Computed values

NaCo2S2 (space group No. 164) was studied in r2SCAN, where its largest local moment equals 1.92 μ_B, its magnetization equals 0.00 T, its abs((N_↑ − N_↓)/(N_↑ + N_↓)) at EF equals 0.0 % and its energy of the lowest non-ferromagnetic order relative to the ferromagnetic state equals -15 meV per magnetic atom.
Ba3Fe4MoO12 (space group C2) was studied in r2SCAN+U, where its largest local moment equals 3.65 μ_B, its magnetization equals 0.00 T and its energy of the lowest non-ferromagnetic order relative to the ferromagnetic state equals -314.5 meV per magnetic atom.
Within PBE, Cs4KGdS4 (space group No. 82) is found to have a largest local moment of 6.90 μ_B, a magnetization of 0.20 T and an energy of the lowest non-ferromagnetic order relative to the ferromagnetic state of 0.0 meV per magnetic atom.
Fe2ZnGa5 (space group No. 58) was studied in r2SCAN (remark: the magnetic order is undecided), where its largest local moment equals 1.61 μ_B, its magnetization equals 0.09 T, its abs((N_↑ − N_↓)/(N_↑ + N_↓)) at EF equals 61 % and its energy of the lowest non-ferromagnetic order relative to the ferromagnetic state equals -13 meV per magnetic atom.
Within r2SCAN, NbFeB (space group No. 141) is found to have a largest local moment of 2.57 μ_B, a magnetization of 0.72 T, an abs((N_↑ − N_↓)/(N_↑ + N_↓)) at EF of 8 % and an energy of the lowest non-ferromagnetic order relative to the ferromagnetic state of 52 meV per magnetic atom.
Within r2SCAN, Sr3PbNiO6 (space group No. 167) is found to have a largest local moment of 1.61 μ_B, a magnetization of 0.00 T and an energy of the lowest non-ferromagnetic order relative to the ferromagnetic state of -2 meV per magnetic atom.
ZrTi2Cl6 (space group No. 162) was studied in r2SCAN+rVV10, where its largest local moment equals 1.39 μ_B and its magnetization equals 0.00 T.
ScMnCoNi3 (space group No. 160) was studied in r2SCAN, where its largest local moment equals 3.98 μ_B, its magnetization equals 1.05 T, its abs((N_↑ − N_↓)/(N_↑ + N_↓)) at EF equals 34 % and its energy of the lowest non-ferromagnetic order relative to the ferromagnetic state equals 49 meV per magnetic atom.
Within r2SCAN+rVV10, Ra4CuO5 (space group No. 71) is found to have a largest local moment of 0.40 μ_B, a magnetization of 0.00 T and an energy of the lowest non-ferromagnetic order relative to the ferromagnetic state of -44 meV per magnetic atom.
CsGdCl4 (space group No. 2) was studied in r2SCAN, where its largest local moment equals 6.96 μ_B, its magnetization equals 0.43 T and its energy of the lowest non-ferromagnetic order relative to the ferromagnetic state equals 0.0 meV per magnetic atom.
Within r2SCAN+rVV10, CsTcCl6 (space group No. 15) (remark: the magnetic order is undecided) is found to have a largest local moment of 1.50 μ_B, a magnetization of 0.11 T, an abs((N_↑ − N_↓)/(N_↑ + N_↓)) at EF of 100 % and an energy of the lowest non-ferromagnetic order relative to the ferromagnetic state of 3.8 meV per magnetic atom.
Within r2SCAN+U+rVV10, FeVO3 (space group R-3) is found to have a largest local moment of 3.86 μ_B, a magnetization of 0.69 T and an energy of the lowest non-ferromagnetic order relative to the ferromagnetic state of -187 meV per magnetic atom. In the lab, FeVO3 (phase not stated) shows a saturation moment per atom of 0.03 μB (4.2 K, at 11 kG, weak net moment, vibrating coil magnetometer).
Within r2SCAN, MnNi4Al (space group No. 63) is found to have a largest local moment of 3.48 μ_B, a magnetization of 0.87 T, an abs((N_↑ − N_↓)/(N_↑ + N_↓)) at EF of 16 % and an energy of the lowest non-ferromagnetic order relative to the ferromagnetic state of 107 meV per magnetic atom.
Within PBE, GdMgNiSn (space group No. 216) is found to have a largest local moment of 6.96 μ_B, a magnetization of 0.00 T, an abs((N_↑ − N_↓)/(N_↑ + N_↓)) at EF of 0.0 % and an energy of the lowest non-ferromagnetic order relative to the ferromagnetic state of -10 meV per magnetic atom.
Within r2SCAN+U, LiVSi2O6 (space group No. 60) is found to have a largest local moment of 1.50 μ_B, a magnetization of 0.00 T and an energy of the lowest non-ferromagnetic order relative to the ferromagnetic state of -17 meV per magnetic atom.
Ti4Mn3Fe5 (space group No. 164) was studied in r2SCAN, where its largest local moment equals 3.48 μ_B, its magnetization equals 0.57 T, its abs((N_↑ − N_↓)/(N_↑ + N_↓)) at EF equals 10 % and its energy of the lowest non-ferromagnetic order relative to the ferromagnetic state equals -49 meV per magnetic atom.
SrMnI4 (space group No. 88) was studied in r2SCAN+U+rVV10, where its largest local moment equals 4.54 μ_B, its magnetization equals 0.00 T and its energy of the lowest non-ferromagnetic order relative to the ferromagnetic state equals -2 meV per magnetic atom.
CrIrPt2 (space group No. 123) was studied in r2SCAN, where its largest local moment equals 2.86 μ_B, its magnetization equals 0.51 T, its abs((N_↑ − N_↓)/(N_↑ + N_↓)) at EF equals 54 % and its energy of the lowest non-ferromagnetic order relative to the ferromagnetic state equals 67 meV per magnetic atom.
Within r2SCAN, Ag4NiO2F (space group No. 166) (remark: the magnetic order is undecided) is found to have a largest local moment of 1.02 μ_B, a magnetization of 0.00 T, an abs((N_↑ − N_↓)/(N_↑ + N_↓)) at EF of 0.0 % and an energy of the lowest non-ferromagnetic order relative to the ferromagnetic state of -2 meV per magnetic atom.
Li3V4N8 (space group No. 81) was studied in r2SCAN, where its largest local moment equals 0.21 μ_B, its magnetization equals 0.06 T, its abs((N_↑ − N_↓)/(N_↑ + N_↓)) at EF equals 100 % and its energy of the lowest non-ferromagnetic order relative to the ferromagnetic state equals 10 meV per magnetic atom.
KAgFeSe2 (space group No. 66) was studied in r2SCAN, where its largest local moment equals 3.34 μ_B, its magnetization equals 0.00 T and its energy of the lowest non-ferromagnetic order relative to the ferromagnetic state equals -17 meV per magnetic atom.
Rb2TiMoF6 (space group Fm-3m) was studied in PBE, where its largest local moment equals 1.36 μ_B, its magnetization equals 0.00 T and its abs((N_↑ − N_↓)/(N_↑ + N_↓)) at EF equals 100 %.
Within r2SCAN+rVV10, Rb2NiBr6 (space group No. 11) is found to have a largest local moment of 1.53 μ_B, a magnetization of 0.00 T and an energy of the lowest non-ferromagnetic order relative to the ferromagnetic state of -11 meV per magnetic atom.
Fe3AsO6 (space group No. 1) was studied in r2SCAN (remark: the magnetic order is undecided), where its largest local moment equals 3.57 μ_B and its magnetization equals 0.00 T.
FeCr2Cl6 (space group No. 58) was studied in r2SCAN+U+rVV10, where its largest local moment equals 3.56 μ_B, its magnetization equals 0.24 T and its energy of the lowest non-ferromagnetic order relative to the ferromagnetic state equals -25 meV per magnetic atom.
Within r2SCAN+U, Sr2NiRhO6 (space group P21/c) is found to have a largest local moment of 1.66 μ_B, a magnetization of 0.00 T and an energy of the lowest non-ferromagnetic order relative to the ferromagnetic state of -13 meV per magnetic atom.
Rb2NaCeF6 (space group No. 225) was studied in r2SCAN+U (remark: the magnetic order is undecided), where its largest local moment equals 0.93 μ_B, its magnetization equals 0.06 T and its energy of the lowest non-ferromagnetic order relative to the ferromagnetic state equals 0.0 meV per magnetic atom.
Within r2SCAN+rVV10, K5Cu2Cl8 (space group No. 71) (remark: the magnetic order is undecided) is found to have a largest local moment of 0.55 μ_B, a magnetization of 0.03 T and an energy of the lowest non-ferromagnetic order relative to the ferromagnetic state of 0.0 meV per magnetic atom.
Within r2SCAN+rVV10, MnS2 (space group No. 227) (remark: the magnetic order is undecided) is found to have a largest local moment of 3.01 μ_B, a magnetization of 0.64 T, an abs((N_↑ − N_↓)/(N_↑ + N_↓)) at EF of 38 % and an energy of the lowest non-ferromagnetic order relative to the ferromagnetic state of 2 meV per magnetic atom. Experiment gives MnS2 (pyrite, Pa-3) an ordered moment of 5 μB (for Mn).
Within r2SCAN, YScMn4 (space group No. 216) is found to have a largest local moment of 3.76 μ_B, a magnetization of 0.00 T, an abs((N_↑ − N_↓)/(N_↑ + N_↓)) at EF of 0.0 % and an energy of the lowest non-ferromagnetic order relative to the ferromagnetic state of -254 meV per magnetic atom.
Within r2SCAN+U, WO2 (space group No. 136) is found to have a largest local moment of 1.01 μ_B, a magnetization of 0.67 T, an abs((N_↑ − N_↓)/(N_↑ + N_↓)) at EF of 100 % and an energy of the lowest non-ferromagnetic order relative to the ferromagnetic state of 39 meV per magnetic atom.
Within r2SCAN, KNiAs (space group Pnma) is found to have a largest local moment of 0.27 μ_B, a magnetization of 0.07 T, an abs((N_↑ − N_↓)/(N_↑ + N_↓)) at EF of 29 % and an energy of the lowest non-ferromagnetic order relative to the ferromagnetic state of 0.0 meV per magnetic atom.